When IrCu2Al (space group F-43m) is calculated with HSE06, the near-Fermi-level density of states (DOS, window half-width ≈ 0.2 eV) is 0.264 states/eV per atom and the average Fermi velocity is 9.646 10⁵ m/s.
When tetragonal BePbSb2 (space group I-42d) (+2% (100) biaxial strain, out-of-plane dimension fixed) is calculated with HSE06, the near-Fermi-level density of states (DOS, window half-width ≈ 0.2 eV) is 0.033 states/eV per atom, the E_strain is 7.546 meV per atom and the average in-plane stress (σ_xx + σ_yy)/2 (tensile > 0) is 2.007 GPa.
When orthorhombic Hg7Cu (space group Fmmm) is calculated with HSE06, the near-Fermi-level density of states (DOS, window half-width ≈ 0.2 eV) is 0.354 states/eV per atom.
When rhombohedral Au2SnSb (space group R-3m) is calculated with LDA, the near-Fermi-level density of states (DOS, window half-width ≈ 0.2 eV) is 0.419 states/eV per atom and the average Fermi velocity is 10.08 10⁵ m/s.
When tetragonal CaTi2Ir2 (space group I4/mmm) (at p = 5 GPa) is calculated with HSE06, the near-Fermi-level density of states (DOS, window half-width ≈ 0.2 eV) is 0.559 states/eV per atom.
When monoclinic In3BSbPAs2 (space group Cm) is calculated with HSE06, the near-Fermi-level density of states (DOS, window half-width ≈ 0.2 eV) is 0.024 states/eV per atom.
We ran HSEsol on rhombohedral Lu4S (space group R-3m) and found that its near-Fermi-level density of states (DOS, window half-width ≈ 0.2 eV) is 0.856 states/eV per atom.
When SrGaN (space group P4/nmm) is calculated with r2SCAN, the near-Fermi-level density of states (DOS, window half-width ≈ 0.2 eV) is 0.164 states/eV per atom.
We ran PBEsol on tetragonal TiRhNi2 (space group I4/mmm) (in the TiRhCu2 lattice) and found that its near-Fermi-level density of states (DOS, window half-width ≈ 0.2 eV) is 1.066 states/eV per atom, its average Fermi velocity is 1.922 10⁵ m/s, its spin polarization around the Fermi energy is -35.22 % and its largest atomic spin magnetic moment is 0.421 Bohr magnetons.
We ran PBEsol on tetragonal ZrCuAg2 (space group I-4m2) (in the ZrAuAg2 lattice) and found that its near-Fermi-level density of states (DOS, window half-width ≈ 0.2 eV) is 0.711 states/eV per atom, its average Fermi velocity is 3.886 10⁵ m/s, its intraband plasma frequency ω_p (isotropic average) is 4.289 eV, its bare in-plane plasma frequency ω_p,ab is 4.627 eV, its intraband plasma energy for polarisation parallel to the c axis is 3.515 eV and its (ρλ)_avg over directions is 12.06 10⁻¹⁶ Ω m².
We ran HSE06 on orthorhombic CaTi2N3 (space group Immm) and found that its near-Fermi-level density of states (DOS, window half-width ≈ 0.2 eV) is 0.295 states/eV per atom, its arithmetic mean of the Voigt and Reuss shear moduli is 107.2 GPa, its Hill-averaged Young's modulus is 269.9 GPa, its VRH Poisson's ratio is 0.258, its polycrystalline longitudinal sound velocity is 8.854 km s⁻¹ and its polycrystalline transverse sound velocity is 5.054 km s⁻¹.
We ran GW (G0W0@PBEsol) on trigonal MoPt2Au2 (space group P-3m1) and found that its near-Fermi-level density of states (DOS, window half-width ≈ 0.2 eV) is 0.774 states/eV per atom.
We ran LDA on tetragonal Pt2Al3 (space group I4/mmm) and found that its near-Fermi-level density of states (DOS, window half-width ≈ 0.2 eV) is 0.249 states/eV per atom.
When fcc Au (uniaxial [111] strain of -0.75%) is calculated with PBEsol, the near-Fermi-level density of states (DOS, window half-width ≈ 0.2 eV) is 0.284 states/eV per atom, the average Fermi velocity is 13.38 10⁵ m/s, the intraband plasma frequency ω_p (isotropic average) is 8.962 eV, the bare in-plane plasma frequency ω_p,ab is 8.971 eV, the intraband plasma energy for polarisation parallel to the c axis is 8.943 eV and the (ρλ)_avg over directions is 8.323 10⁻¹⁶ Ω m². Measurements on unstrained Au (Fm-3m) find a plasma energy of 9 eV and a plasma energy of 9 eV (approximate, Drude plasma energy).
When orthorhombic LaInZnSn (space group Pmmm) is calculated with r2SCAN, the near-Fermi-level density of states (DOS, window half-width ≈ 0.2 eV) is 0.452 states/eV per atom, the intraband plasma frequency ω_p (isotropic average) is 5.751 eV and the (ρλ)_avg over directions is 12.82 10⁻¹⁶ Ω m².
When hexagonal Sc2SbBi (space group P63/mmc) (at p = 1.5 GPa) is calculated with TM, the near-Fermi-level density of states (DOS, window half-width ≈ 0.2 eV) is 0.230 states/eV per atom.
When tetragonal TaAu6Al (space group P4/mmm) is calculated with TM, the near-Fermi-level density of states (DOS, window half-width ≈ 0.2 eV) is 0.329 states/eV per atom.
When orthorhombic TaVC2 (space group Pmmn) is calculated with PBEsol, the near-Fermi-level density of states (DOS, window half-width ≈ 0.2 eV) is 0.452 states/eV per atom, the arithmetic mean of the Voigt and Reuss shear moduli is 218.7 GPa, the Hill-averaged Young's modulus is 535.8 GPa, the VRH Poisson's ratio is 0.225, the polycrystalline longitudinal sound velocity is 7.603 km s⁻¹ and the polycrystalline transverse sound velocity is 4.528 km s⁻¹.
We ran PBEsol on LaZnSi (space group P-6m2) and found that its near-Fermi-level density of states (DOS, window half-width ≈ 0.2 eV) is 0.886 states/eV per atom and its average Fermi velocity is 2.869 10⁵ m/s.
When rhombohedral WS2 (space group R-3m) is calculated with LDA (VWN), the near-Fermi-level density of states (DOS, window half-width ≈ 0.2 eV) is 0.377 states/eV per atom and the average Fermi velocity is 4.486 10⁵ m/s.
When monoclinic Sc2WC2 (space group C2/c) is calculated with r2SCAN, the near-Fermi-level density of states (DOS, window half-width ≈ 0.2 eV) is 0.426 states/eV per atom.
We ran LDA on tetragonal Au3Cd2 (space group I4/mmm) and found that its near-Fermi-level density of states (DOS, window half-width ≈ 0.2 eV) is 0.270 states/eV per atom.
When Sc2HfPd (space group P4/mmm) (on the lattice of Sc2HfCu) is calculated with r2SCAN, the near-Fermi-level density of states (DOS, window half-width ≈ 0.2 eV) is 1.115 states/eV per atom, the average Fermi velocity is 2.798 10⁵ m/s, the intraband plasma frequency ω_p (isotropic average) is 4.088 eV, the bare in-plane plasma frequency ω_p,ab is 4.334 eV, the intraband plasma energy for polarisation parallel to the c axis is 3.546 eV and the (ρλ)_avg over directions is 10.35 10⁻¹⁶ Ω m².
We ran r2SCAN on orthorhombic InGaNSb (space group Pmn21) and found that its near-Fermi-level density of states (DOS, window half-width ≈ 0.2 eV) is 0.139 states/eV per atom.